Nb2MoTe4 (space group P21/m) by r²SCAN+rVV10 → maximum atomic magnetic moment μ$_{max}$ 0.78 Bohr magnetons, μ_0M_s 0.00 T, modulus of the electron spin polarization P(E$_F$) 0.00 %, energy of the lowest non-ferromagnetic order relative to the ferromagnetic state -52 meV per magnetic atom
RuIrO$_5$ (space group #2) by r²SCAN+rVV10 → maximum atomic magnetic moment μ$_{max}$ 0.73 Bohr magnetons, μ_0M_s 0.00 T, modulus of the electron spin polarization P(E$_F$) 0.00 %, energy of the lowest non-ferromagnetic order relative to the ferromagnetic state -7 meV per magnetic atom
VMoS4F (space group P1) by r²SCAN+rVV10 (remark: the magnetic order is undecided) → maximum atomic magnetic moment μ$_{max}$ 1.60 Bohr magnetons, μ_0M_s 0.07 T, modulus of the electron spin polarization P(E$_F$) 33 %
MnCo$_4$Ru$_2$B$_5$ (space group #164) by r²SCAN → maximum atomic magnetic moment μ$_{max}$ 3.55 Bohr magnetons, μ_0M_s 0.00 T, modulus of the electron spin polarization P(E$_F$) 0.00 %, energy of the lowest non-ferromagnetic order relative to the ferromagnetic state -77.8 meV per magnetic atom
MnTiTe$_2$ (space group #166) by r²SCAN → maximum atomic magnetic moment μ$_{max}$ 4.42 Bohr magnetons, μ_0M_s 0.00 T
LaHg$_2$ (space group #191) by r²SCAN → maximum atomic magnetic moment μ$_{max}$ 0.12 Bohr magnetons, μ_0M_s 0.03 T, modulus of the electron spin polarization P(E$_F$) 22 %, energy of the lowest non-ferromagnetic order relative to the ferromagnetic state 7 meV per magnetic atom
Ti$_5$Co$_2$AuC$_5$ (space group #51) by GGA-PBEsol (remark: the magnetic order is undecided) → maximum atomic magnetic moment μ$_{max}$ 1.22 Bohr magnetons, μ_0M_s 0.23 T, modulus of the electron spin polarization P(E$_F$) 42 %, energy of the lowest non-ferromagnetic order relative to the ferromagnetic state 3 meV per magnetic atom
Mg$_4$Co$_2$Pd$_5$Sb$_4$ (space group #111) by r²SCAN → maximum atomic magnetic moment μ$_{max}$ 1.75 Bohr magnetons, μ_0M_s 0.00 T, modulus of the electron spin polarization P(E$_F$) 0.00 %, energy of the lowest non-ferromagnetic order relative to the ferromagnetic state -6 meV per magnetic atom
UReO$_6$ (space group #14) by r²SCAN+rVV10 → maximum atomic magnetic moment μ$_{max}$ 0.72 Bohr magnetons, μ_0M_s 0.00 T, energy of the lowest non-ferromagnetic order relative to the ferromagnetic state -3 meV per magnetic atom
WReCo$_4$B$_2$ (space group #38) by r²SCAN → maximum atomic magnetic moment μ$_{max}$ 0.86 Bohr magnetons, μ_0M_s 0.04 T, modulus of the electron spin polarization P(E$_F$) 4 %, energy of the lowest non-ferromagnetic order relative to the ferromagnetic state -12 meV per magnetic atom
Y$_2$Sc$_2$ZrP$_3$ (space group #1) by r²SCAN+rVV10 → maximum atomic magnetic moment μ$_{max}$ 0.95 Bohr magnetons, μ_0M_s 0.01 T, modulus of the electron spin polarization P(E$_F$) 0.00 %, energy of the lowest non-ferromagnetic order relative to the ferromagnetic state -19 meV per magnetic atom
BaRu$_2$O$_5$ (space group #156) by r²SCAN (remark: the magnetic order is undecided) → maximum atomic magnetic moment μ$_{max}$ 1.28 Bohr magnetons, μ_0M_s 0.06 T, modulus of the electron spin polarization P(E$_F$) 65 %
LaSc$_2$NbS$_6$ (space group #2) by r²SCAN+rVV10 → maximum atomic magnetic moment μ$_{max}$ 0.21 Bohr magnetons, μ_0M_s 0.00 T, energy of the lowest non-ferromagnetic order relative to the ferromagnetic state -262 meV per magnetic atom
YNiTiS5 (space group P3) by r²SCAN+rVV10 → maximum atomic magnetic moment μ$_{max}$ 0.55 Bohr magnetons, modulus of the electron spin polarization P(E$_F$) 14 %
Mn$_2$PdBi$_2$ (space group #44) by r²SCAN+rVV10 → maximum atomic magnetic moment μ$_{max}$ 4.30 Bohr magnetons, μ_0M_s 0.88 T, modulus of the electron spin polarization P(E$_F$) 10 %, energy of the lowest non-ferromagnetic order relative to the ferromagnetic state 29 meV per magnetic atom
Ni$_2$PdSnO$_5$ (space group #6) by r²SCAN+U+rVV10 → maximum atomic magnetic moment μ$_{max}$ 1.66 Bohr magnetons, μ_0M_s 0.06 T, modulus of the electron spin polarization P(E$_F$) 3 %, energy of the lowest non-ferromagnetic order relative to the ferromagnetic state -60 meV per magnetic atom